Computed values

crystal; case; functional; remark; height of P above the clean surface's top atoms [Å]; displacement of P from the lattice site [Å]; distance from P to the nearest Si [Å]; distance from P to the nearest Ti [Å]; Bader charge of P [e]; largest displacement of a host atom [Å]
P in place of one Si atom in the top plane of the Si-terminated C54-TiSi2(111) surface; axes a < b < c; rev-vdW-DF2; the clean surface is partly reconstructed; -0.09; 0.16; 2.32; 2.46; -1.05; 0.07